DFT results

1. trigonal Co4Nb2O9 (space group P-3c1, No. 165): r²SCAN+U formation enthalpy -2.1 eV/atom
2. orthorhombic Sr2(VO)3(SeO3)5 (space group Pnma, No. 62): HSE06 computed energy band gap 4.1 eV
3. monoclinic NaAsS2 (space group P21/c, No. 14): r²SCAN+D4 formation enthalpy -0.7 eV/atom
4. B2 LuIr: rev-vdW-DF2 net magnetic moment μ 0.0 Bohr magnetons per atom